At the r²SCAN level, monoclinic Fe$_{5}$Rh$_{2}$Pd$_{2}$ (C2/m) shows a resistivity times mean free path along worst axis of 13.2 ×10⁻¹⁶ Ω m² and a spin polarisation of current of 55 %.
According to r²SCAN, orthorhombic DyIrGe (Pnma) has a resistivity times mean free path along worst axis of 36.8 ×10⁻¹⁶ Ω m².